First-principles data

We ran PBEsol ΔSCF on r²SCAN+rVV10 geometries on an F atom (bonded to S; one of 5 alike) of intact adsorbed SF6 on bare monoclinic HfO2(001) (coverage 0.95 per nm²) (remark: not checked against measurements; the surface is metastable, as it has a lower form; less sure, as electrons probably drifted into a level that the hole pulls down) and found that its core-level F 1s binding-energy shift (relative to F bonded to S in gaseous SF6) is -0.39 eV.